We ran DFT (r2SCAN) on a complex of a substitutional carbon impurity at the sulfur site and a substitutional molybdenum impurity at the tungsten site (C_S–Mo_W) in 2H-WS2 (2H polytype, at the measured lattice, charge 0, Cs symmetry, local vibrational mode: the 2nd highest of 5) and found that its ω_harm is 646 1/cm and its harmonic frequency with ¹³C substituted for ¹²C at the defect C atom is 623 1/cm.

When a complex of a substitutional lanthanum impurity at the hafnium site and a substitutional zirconium impurity at the hafnium site (La_Hf–Zr_Hf) in m-HfO2 (charge -1, atom: Hf with 7 O at 2.04 to 2.25 Å, 3.4 Å from the defect) is calculated with HSE06 ΔSCF on r2SCAN geometries (remark: such values missed their lab check, which had only other elements; the frozen core may make Hf's shifts 10 to 20% too large), the Hf 4f core-electron binding energy shift (ΔCEBE) relative to the pristine lattice is -0.36 eV.

When the reaction Zn-O + NH3 → Zn-NH2 + H-O of one molecule with one Zn-O bond in non-crystalline InGaZnO4 (at one 1.97 Å bond picked for a low transition state, with the attacked Zn bonded to 5 O, and the leaving O to 2 Zn, 1 Ga and 1 In at angles of 91°, 104° and 148° to the bond) is calculated with PBE0-D3(BJ) on r2SCAN+rVV10 geometries (remark: a learned potential made the glass; the attacked bond doesn't fully break; a higher saddle may lie on the way), the calculated E_g(Γ) at the transition state is 3.37 eV.

We ran RPBE//r2SCAN+rVV10 on the reaction CCl4(g) → CCl3* + Cl* (dissociative adsorption; CCl3 goes to the As atom and Cl to the Ga atom) at two bonded surface atoms (bare Ga and bare As) on clean GaAs(111)A-2×2 (1.66 nm² cell) (remark: not checked against measurements) and found that its reactant adsorption energy (negative if bound) is 0.24 eV and its reaction energy relative to the separated reactants is 0.30 eV.

We ran rev-vdW-DF2 on the band of the antisymmetric C-H stretch of CH3 bonded to three Mo (the lower in wavenumber of 2 such; one mode per cell) at the reacting site after the step NMe2* → NMe* + CH3* (earlier: NMe2 is adsorbed alone) on bare Mo(110) (1.1 nm² cell) (remark: not checked against measurements; the product may have lower forms) and found that its absolute IR intensity A per cell (E-field perpendicular to the surface) is 0.0 km/mol.

We ran DFT (r2SCAN) on an O atom (bonded to 3 Ga; 3.06 Å from the defect) at an O vacancy (charge +2; the missing O was bonded to 2 Ga and 1 Zn; nearest metals Zn at 2.1 Å, Ga at 2.4 Å, Ga at 2.6 Å, Ga at 2.9 Å and Ga at 3.2 Å) in a-GaZnO (Ga:Zn = 5:1) (remark: not checked against measurements; a learned potential made the glass; without the cell's charged background, about 0.2 eV higher per unit of positive charge; with the core hole its sign may differ) and found that its initial-state O 1s core-level binding energy shift relative to the O average in the defect-free film is -0.04 eV and its ΔE_B(O 1s, initial state) with respect to the same site in the defect-free cell is 0.04 eV.

When the fifth transition state in the aqueous cleavage of the Si-N bond of SiF3-NHSiH3 (a cluster model of silicon nitride) by F⁻ (6 further explicit waters, etchant at 1 mol/L, associative path; at this point: Si-N breaks) is calculated with ωB97M-V/SMD//B3LYP-D4, the Wiberg bond order between the central Si and the leaving N is 0.04, the IAO partial charge of the central Si is 2.03 e and the IAO-derived partial atomic charge on the N being displaced is -1.02 e.

When a shorted capacitor of polar (Pca21) HfO2 (001) between W(110) electrodes (8 cation planes thick, bcc W strained to fit the film, abrupt single-domain model, polarization counted from cubic fluorite, with 1 O added for each outermost cation at its top interface, polarized toward the top interface, at the interface that the polarization points toward) is calculated with r2SCAN+rVV10 (remark: not checked against measurements), the vertical distance between the outermost film cations and the electrode's surface plane is 2.75 Å, the buckling of the interfacial electrode plane is 0.50 Å, the electrode Bader charge (half nearest the interface) is 7.19 e/nm², the mean Bader charge on the outermost oxygen atoms of the film is -1.24 e and the greatest out-of-plane protrusion of the film's O atoms past its interfacial cation layer is 1.34 Å.

When the reaction Al-O + H2 → Al-H + H-O of one molecule with one Al-O bond in amorphous LaAlO3 (at one 1.78 Å bond picked for a low transition state, with the attacked Al bonded to 4 O, and the leaving O to 3 Al and 1 La at angles of 91°, 92° and 175° to the bond) is calculated with PBE0-D3(BJ) on r2SCAN+rVV10 geometries (remark: a learned potential made the glass; the attacked bond doesn't fully break), the calculated E_g(Γ) at the transition state is 6.12 eV and the calculated Γ-point band gap of the product supercell is 6.08 eV.

We ran ωB97M-V/SMD//B3LYP-D4 on the breaking of the silicon–silicon bond in SiH3-SiH3 (a molecular model of silicon) by the HF2⁻ ion in water (2 additional explicit water molecules, 1 M etchant, associative pathway, not the lowest path found) (remark: this method missed its lab check) and found that its ΔG‡(25 °C, largest rise from reactants or any earlier minimum) is 93.6 kJ/mol.

We ran DFT (r2SCAN) on Si dangling bond back-bonded to one Ge, one O and one Si near the interface of HfO2/SiO2 on Si0.5Ge0.5(001) pseudomorphically strained to Si (0.7 Å into the Si0.5Ge0.5 from interface 1, the upper (001) face of Si0.5Ge0.5 against SiO2, total charge 0, reaction: among the atoms of Si• + H2S, a step that breaks Ge-Si, Hf-S and S-H and forms Si-H and Si-S) (remark: one path at one site in one model; a more direct path may be much lower; not checked against measurements) and found that its forward activation energy is 1.90 eV and its backward barrier is 1.85 eV.

We ran r2SCAN+rVV10 on the ligand transfer F* + SiHCl(CH3)2 → Cl* + SiHF(CH3)2, which hands Cl to a top Ca atom (originally bonded to 7 F) on (111) CaF2 (simulation cell with a 1.52 nm² cross-section parallel to the surface) and found that its zero-point correction to the activation barrier from the adsorbed state is 0.02 eV, its ZPE correction to the transition-state energy (vs. separated reactants) is 0.04 eV, its ZPE contribution to the adsorption energy of the unreacted adsorbed state is 0.02 eV and its zero-point energy correction to the reaction energy, from separated reactants to separated products is 0.01 eV.